Computed values

compound; space group; system; functional; remark; result
a free-standing (111) film of 6 cation layers cut from polar orthorhombic (Pca21) ZrO2; -; polar axis c, with 1 × (OH⁻ added on the positive face and H⁺ added on the negative face), doped with 2 Al for Zr and 1 O vacancy per 46 Å² cell, dopants in the middle layers; r²SCAN+rVV10; not checked against measurements; "mean doping-induced bond-vector change in cation layer 1 from the positive polar face 0.02 Å; mean doping-induced bond-vector change in cation layer 2 from the positive polar face 0.09 Å; mean doping-induced bond-vector change in cation layer 3 from the positive polar face 0.57 Å; mean doping-induced bond-vector change in cation layer 4 from the positive polar face 0.58 Å; mean doping-induced bond-vector change in cation layer 5 from the positive polar face 0.35 Å; mean doping-induced bond-vector change in cation layer 6 from the positive polar face 0.18 Å"
low-cristobalite SiO₂(101) carrying 4.9 Si-H per square nanometre; -; recoil ejection of Si from the surface, kick along the outward normal to the Si atom, which has 4 Si-O bonds to the surface and lies 2.36 Å below the highest atom, 1.63 nm² cell at 0 K, one trajectory after a recoil of 30.41 eV, the departing fragment being the kicked atoms with any ligands that hung on them, less any that have broken away; r²SCAN molecular dynamics; -; "upward displacement of the departing fragment at t = 3.82 fs 0.54 Å; upward displacement of the departing fragment at t = 8.07 fs 1.07 Å; upward displacement of the departing fragment at t = 11.82 fs 1.50 Å; upward displacement of the departing fragment at t = 16.7 fs 2.01 Å; upward displacement of the departing fragment at t = 22.28 fs 2.53 Å; upward displacement of the departing fragment at t = 28.88 fs 3.05 Å"
aluminum nitride (AlN); -; W on the Al site (W_Al), spin magnetic moments of 3 and 4 μB in charge states 0 and -1, respectively; DD-r²SCAN + one-dimensional multiphonon theory with HSE06 coupling; "the spin is unsure; depends on where the coupling is taken; such values missed their lab check badly, and real capture can be far faster"; electron capture cross section by direct multiphonon emission at room temperature for the defect in charge state 0 2.6e-17 cm²
(OH₂)_Se in free-standing monolayer 2H-WSe₂; -; -; r²SCAN+rVV10; "the same atoms are lower as another defect; a lower bound, as the guest's own compounds aren't counted; not checked against measurements"; "E_f (q = 0), W-rich, μ_O from O₂ gas and μ_H from H₂ gas -0.75 eV; E_f (q = 0), Se-rich, μ_O from O₂ gas and μ_H from H₂ gas 0.06 eV"
amorphous Ga-Zn oxide (Ga:Zn = 1:5); -; "Zn atom (bonded to 4 O; to 5 O without the defect; 2.70 Å from the defect) at an O vacancy holding two H (charge 0; as two H on metals; the missing O was bonded to 1 Ga and 3 Zn; nearest metals Ga at 1.8 Å, Zn at 2.0 Å, Zn at 2.7 Å, Zn at 2.8 Å and Zn at 3.1 Å)"; DFT-r2SCAN; "not checked against measurements; a learned potential made the glass; with the core hole its sign may differ"; "initial-state ΔBE(Zn 1s) vs. the Zn mean in the defect-free film -0.21 eV; Zn 1s binding energy shift in the initial-state approximation, relative to the same atom without the defect -0.04 eV"
hydroxylated monoclinic HfO2(-111), with 2.3 terminal OH and 2.3 bridging OH per nm²; -; Se atom (bonded to 2 H, and to Hf of the surface) of intact adsorbed H2Se, coverage 0.76 per nm²; r²SCAN+rVV10; at best metastable, as a reacted form is lower; "bond length d(Se-H) 1.47 Å; Se–Hf(surf) bond length 3.03 Å; height above the topmost non-hydrogen atom of the adsorbate-free surface 1.1 Å"
amorphous InGaZnO_x (In/Ga/Zn molar ratio 2/1/3); -; Zn atom (bonded to 4 O at 1.87 to 2.30 Å), melt-quench model no. 5, without defects; r²SCAN with semicore states; "such values missed their lab check; a learned potential made the glass"; ⁶⁷Zn quadrupole coupling constant (C_Q) 38.4 MHz
reaction InF₃(g) + Si₂Cl₆(g) → In(SiCl₃)F₂(g) + SiCl₃F(g); -; -; ωB97X-D3(BJ); -; "d(In-F) for the reacting bond of reactant 1 1.92 Å; In–F Mayer bond order in the first reactant (reacting bond) 0.91; q(In) (Hirshfeld, reactant 1) 0.99 e; length of the Si-Si bond of the second reactant that undergoes reaction 2.31 Å; Mayer bond index of the reacting Si–Si bond of the second reactant 0.90; reaction-site Si charge in the second reactant from Hirshfeld population analysis 0.24 e"
SiF₃CH₃ surface species on NiSi(010) with Ni and Si in the outermost layer (axis lengths b < a < c); -; -; detailed balance with unit sticking on r²SCAN+rVV10//rev-vdW-DF2; the same calculation in rev-vdW-DF2 missed its lab check on binding energies; "log10 k_des (s⁻¹) at 200 °C 12.3; log10 k_des (s⁻¹) at 300 °C 12.8; log10 k_des (s⁻¹) at 400 °C 13.0"
W/o-Hf₀.₅Zr₀.₅O₂/W stack in short circuit ((001)-oriented Pca2_1 film, (110)-oriented metal); -; 8 cation planes thick, ordered alloy, bcc W strained to fit the film, abrupt single-domain model, polarization counted from cubic fluorite, with Mo in place of all the outermost cations and 1 O added for each outermost cation at its top interface; RPBE on r²SCAN+rVV10 geometries; "not checked against measurements; sensitive to spin"; change in mean electron barrier of both interfaces on polarization reversal (Pup − P_down) -0.22 eV
reaction Ni(CH2CHCH2)(Cp)* + H* → Ni(Cp)* + CH3CHCH2* on Ni-terminated δ-Ni2Si(100) (axes b < a < c) precovered with 7.6 H per nm²; -; slab area 1.05 × 10⁻¹⁴ cm² per cell; optB88-vdW//rev-vdW-DF2; "the same calculation in rev-vdW-DF2 missed its lab check on clean surfaces' barriers; the layer rearranges into a higher form than its reference, and a lower one may exist; an adsorbate's ring lies on the surface, and has nearly left its metal; the barrier may be too low, as DFT didn't follow the whole path; DFT didn't follow the whole path"; Ea relative to separately adsorbed reactants 0.72 eV
amorphous ternary oxide containing gallium and zinc in a mole ratio of 2 to 1; -; "Ga atom (bonded to 4 O; 3.14 Å from the defect) at interstitial H (charge +1; as a hydroxyl; nearest metals Ga at 2.4 Å, Zn at 2.4 Å, Ga at 2.6 Å, Ga at 3.1 Å and Ga at 3.3 Å)"; LAK on r²SCAN geometries; "such values missed their lab check; a learned potential made the glass; the sign means little, as η is near 1"; ⁷¹Ga NMR quadrupolar coupling parameter C_Q -13.5 MHz
HfSiO4; I41/amd; Ge on Hf's site, charge +1, spin 1/2, about C1 symmetry, nucleus: O with 1 Si at 1.68 Å, 1 Ge at 1.93 Å and 1 Hf at 2.37 Å, 2.62 Å from the atom with the most spin; PBEsol on HSE06 geometries; -; "¹⁷O isotropic hyperfine coupling constant -4.40 MHz; ¹⁷O dipolar hyperfine coupling T (A∥ = a_iso + 2T) -3.56 MHz; local spin population from Voronoi analysis 0.021 electrons"
the reaction CHCCCHCCO* → CHCCCHC* + CO* on Ir(100); -; -; RPBE//rev-vdW-DF2; -; forward activation barrier from the adsorbed reactant 0.58 eV
carbon (C); Fd3̄m, no. 227; Mg–vacancy pair (Mg_C–V_C), charge +1, spin 3/2, about C2h symmetry, nucleus: C with 4 C at 1.53 to 1.55 Å, 2.4 Å from the atom with the most spin, mean of 2 alike; PBEsol on HSE06 geometries; "a state with opposed spins is lower; the ground state is unsure; not a gapped ground state in this method"; "isotropic HFCC for ¹³C 7.37 MHz; ¹³C anisotropic hyperfine parameter b (A∥ = a + 2b) 1.57 MHz; local spin population from Voronoi analysis 0.034 electrons"
SiF₄ + GeH₂ → GeH₂FSiF₃ (insertion, gas phase); -; -; transition-state theory with Eckart tunneling on r²SCAN-D4//ωB97X-D3(BJ); "the same calculation in ωB97M-V missed its lab check on rates; may be far slower at low pressure"; "log₁₀[k∞(100 °C)/(cm³ molec⁻¹ s⁻¹)] -16.8; log₁₀[k∞(200 °C)/(cm³ molec⁻¹ s⁻¹)] -16.0; log₁₀[k∞(300 °C)/(cm³ molec⁻¹ s⁻¹)] -15.4; log₁₀[k∞(400 °C)/(cm³ molec⁻¹ s⁻¹)] -14.9"
clean monoclinic ZrO₂(001); -; ordered monolayer of the sulfonic acid C18H38O3S (R-SO3H → RSO3* + H*, R = octadecyl, H* on a surface anion), areal density 3.73 nm⁻², 1-molecule supercell; rev-vdW-DF2; this kind of calculation missed its lab check; coating thickness t (highest atom of the surface before coating to highest atom of the monolayer, H ignored) 17.0 Å
indium(III) phosphide (InP); -; C-Cd pair (C_P–Cd_In), charge -1, spin 1/2, about C3v symmetry, nucleus: In with 4 P at 2.55 to 2.56 Å, 4.68 Å from the atom with the most spin, mean of 3 alike; DFT-HSE06; the isotropic part lacks core polarization; "Fermi contact hyperfine parameter a of ¹¹⁵In -14.9 MHz; anisotropic ¹¹⁵In hyperfine interaction constant b (A∥ = a + 2b) -0.37 MHz"
extra Ag atom in porous organosilicate glass (SiCOH) with two methyl groups to three Si; -; charge state 0, ground-state site in each structural model, averaged over models; PBEsol on r²SCAN geometries; "not checked against measurements; the glass is a bond-switching model"; "dissolution energy relative to bulk Ag 2.89 eV; solution energy referenced to the isolated Ag atom -0.20 eV"
hydroxylated β-Ga2O3(010), with 5.8 terminal OH and 5.8 bridging OH per nm²; -; "reaction O-In(acac)2* + H2O → O-In(OH)(acac)* + Hacac (co-reactant's ligand exchange; following O-H* + In(acac)3 → O-In(acac)2* + Hacac; the grafted In is bonded to one O and two OH of the surface), 1.37 nm² cell"; transition-state theory on rev-vdW-DF2//r²SCAN+rVV10; "r2SCAN+rVV10 missed its lab check on barriers; a higher saddle may lie on the way; a lower path may exist; the barrier may be largely the molecule's release from another site; the reference surface relaxed to a lower form"; "log10 of the number of barrier crossings per second per free site from the gas at 1 Torr, 200 °C -4.6; log10 of the number of barrier crossings per second per free site from the gas at 1 Torr, 300 °C -3.5; log10 of the number of barrier crossings per second per free site from the gas at 1 Torr, 400 °C -2.8; log10 of the rate constant in s⁻¹ from the adsorbed state at 100 °C -6.7; log10 of the rate constant in s⁻¹ from the adsorbed state at 200 °C -2.6; log10 of the rate constant in s⁻¹ from the adsorbed state at 300 °C 0.1"
fluorinated rutile GeO₂(110) slab with a terminal F density of 5.6 nm⁻² and a bridging F density of 5.6 nm⁻²; -; etch step *GeF2 + *O + HF(g) + HF(g) → *GeF2-F + *O-H + HF(g) (HF splitting its H-F bond over GeF2 and O, with a second HF as the proton's relay), Ge site with starting neighbours O 1.84, O 1.84, O 1.86, O 1.86, F 1.92, F 1.92 Å, cell area 1.07 nm²; HSE06-D3(BJ)//r²SCAN+rVV10; "not checked against measurements; sensitive to the slab's thickness"; "Ea (from the adsorbed state) 1.96 eV; saddle-point energy relative to the separated-reactant asymptote 1.31 eV"
polar orthorhombic (Pca21) ZrO₂ with Mg on 6.25% of the cation sites and compensating vacancies on 3.12% of the O sites; -; on a (001) polar-phase template at 0% epitaxial strain, in its own energetically favored orientation, one Zr₃₀Mg₂O₆₂ quasirandom configuration; HSE06 on r²SCAN+rVV10 geometries; "not checked against measurements; the polar phase is strongly distorted; the best-oriented polar phase is strongly distorted"; "top of the occupied states relative to that of the polar orthorhombic Pca2_1 film, anion-aligned 0.00 eV; ΔE_CBM vs polar Pca21 film (anion alignment) -0.01 eV"
lone Ti adatom on bare anatase TiO₂(101); -; -; r²SCAN+rVV10; the program warned about an electronic state; "shortest distance to an O atom at the transition state of the lowest-barrier hop 1.84 Å; transition-state height above the clean surface's topmost atom, for the lowest-barrier hop 0.48 Å; net atomic charge from Bader analysis at the saddle of the easiest hop 1.69 e; absolute value of the Hirshfeld-projected spin moment on the adatom, easiest-hop TS 0.01 μB"
IGZO (InGaZnO₄); P2/m, no. 10; Rh on the Ga site (Rh_Ga), Ga and Zn ordered in rows, charge 0, spin 1, about Cs symmetry, nucleus: Zn with 4 O at 1.97 to 1.99 Å, 3.36 Å from the atom with the most spin, mean of 2 alike; DFT-HSE06; the isotropic part lacks core polarization; "smallest-magnitude principal value of the ⁶⁷Zn hyperfine tensor 1.05 MHz; ⁶⁷Zn HFC tensor eigenvalue of intermediate magnitude 1.78 MHz; largest-magnitude principal value of the ⁶⁷Zn hyperfine tensor 2.92 MHz"
wurtzite-type GaN with zinc substituted on 4.17% and germanium on 4.17% of the cation sites; -; zero external stress, single Ga₄₄Zn₂Ge₂N₄₈ SQS cell, concerted ferroelectric switching via layered hexagonal geometry; DFT-r2SCAN; "the same calculation in r2SCAN+rVV10 missed its lab check; real films switch at far lower fields"; "intrinsic Ec from the steepest slope of the path (forward) 38.8 MV/cm; backward-switching intrinsic Ec, from the steepest gradient of the energy–polarization path 39.2 MV/cm"
Hf₀.₅Zr₀.₅O₂/SiO₂ bilayer on (001) silicon; -; "O atom (bonded to 1 Si at 1.63 Å and 1 Hf at 1.97 Å with an angle of 142°; 0.8 Å from the defect's centre; 0.8 Å into the amorphous SiO2 from the SiO2/Hf0.5Zr0.5O2 interface nearest the channel's lower face) at an O vacancy (charge 0; 0.8 Å into the amorphous SiO2 from the SiO2/Hf0.5Zr0.5O2 interface nearest the channel's lower face) in a stack"; HSE06 ΔSCF; "atoms' shifts narrowly missed their lab check; one small model of the interface; atoms move off their sites"; O 1s chemical shift relative to the same atom in the absence of the defect -1.57 eV
clean Al(111) surface; -; "C atom (in C12H10Co2O6; bonded to H, C and 2 Co) of reacted dicobalt hexacarbonyl tert-butylacetylene (rearranged), coverage = 0.91/nm2"; r²SCAN on r²SCAN+rVV10 geometries; "other products may be lower; a charge-transfer final state, so the main line may lie higher"; "Bader charge on core-ionised C, counting the hole's positive charge -1.27 e; increase in the adsorbate's Bader electron population with the core hole (an overestimate of the charge transfer) 0.82"
platinum dialuminide (PtAl₂); Fm3̄m, no. 225; fluorite-type structure, uniaxial strain normal to (111), lateral lattice fixed; RPBE; -; "true tensile stress at 1.2% strain 2.13 GPa; true tensile stress at 3% strain 5.03 GPa; true tensile stress at 6% strain 9.39 GPa; true tensile stress at 9% strain 13.0 GPa; true tensile stress at 12% strain 15.7 GPa; true tensile stress at 15% strain 17.8 GPa"
zinc(II) oxide (ZnO); -; As on the O site (As_O), spin magnetic moments of 1 and 0 μB in charge states 0 and -1, respectively; DFT-HSE06; such values missed their lab check; "ΔE_rel at q = 0, initial geometry q = -1 0.62 eV; Huang–Rhys factor in charge state 0, starting from the geometry of charge state -1 21; effective vibrational quantum ħΩ at charge 0 along the generalized coordinate Q between charge states 0 and -1 23 meV; ΔE_rel at q = -1, initial geometry q = 0 0.63 eV; Huang–Rhys factor in charge state -1, starting from the geometry of charge state 0 21; effective vibrational quantum ħΩ at charge -1 along the generalized coordinate Q between charge states 0 and -1 23 meV"
the reaction Ta(NH3)Cp2* → Ta(NH2)Cp2* + H* on N-terminated ε-TaN(10-11); -; -; r²SCAN+rVV10//rev-vdW-DF2; this method puts whole depositions too far uphill; surface reaction energy ΔE, each adsorbate in its own cell -1.15 eV
the reaction H2O2* → OOH* + H* on Rh(111) precovered with 1.9 (Cp) per nm²; -; 1.57 nm² cell; rev-vdW-DF2; "a reactant or product has no intact minimum; further bonds break past the saddle"; "oxygen-hydrogen distance in the activated complex (bond being broken) 1.48 Å; rigid-slab imaginary frequency at the first-order saddle point, given as a positive number 631 cm⁻¹; Bader charge on the adsorbate in the transition state (net) -0.36 e; ZPE correction to the forward barrier -0.20 eV"
wurtzite-type AlN with zinc substituted on 16.7% and titanium on 16.7% of the cation sites; -; (0001) film with εxx = εyy = -2% in the film plane, one Al₃₂Zn₈Ti₈N₄₈ SQS supercell, all dipoles reversed together via the layered hexagonal structure; r²SCAN+rVV10; -; "mean distance moved by the anions relative to the cations 1.264 Å; anion effective charge Z_eff averaged over its displacement -2.91 e"